Simulation summary

compound & space group & functional & result \\
\hline
HfSi$_2$N$_4$ & R$\bar{3}$m & HSE06 & calculated smallest direct band-gap energy E$_g$,dir 3.41 eV; calculated band gap in the presence of spin-orbit coupling 2.74 eV \\
ordered MgTe$_{0.5}$Se$_{0.5}$ & P$\bar{4}$m2 & HSE06 & calculated smallest direct band-gap energy E$_g$,dir 2.84 eV \\
Ca2La2Mn2O9 & P321 & HSE06 & calculated smallest direct band-gap energy E$_g$,dir 4.18 eV; ΔE vs. competing phases 21 meV per atom \\
LiAgCuMg$_4$In$_2$AlS$_{10}$ & C2 & HSE06 & calculated smallest direct band-gap energy E$_g$,dir 2.51 eV; calculated band gap in the presence of spin-orbit coupling 2.50 eV \\
Sr$_7$Ru$_{12}$O$_{36}$(O$_2$)$_2$ & P$\bar{1}$ & HSE06 & calculated smallest direct band-gap energy E$_g$,dir 1.46 eV \\
NbWO$_4$ (niobium tungsten oxide) & Pbcn & r²SCANh & calculated smallest direct band-gap energy E$_g$,dir 0.91 eV; density ρ 8.44 g/cm3; ΔE vs. competing phases 100 meV per atom \\
Ga$_2$SiS$_2$ & R3m & HSE06 & calculated smallest direct band-gap energy E$_g$,dir 1.77 eV; calculated band gap in the presence of spin-orbit coupling 1.70 eV \\
ordered MgSe$_{1.5}$S$_{0.5}$ & R$\bar{3}$ & SCAN & calculated smallest direct band-gap energy E$_g$,dir 2.40 eV \\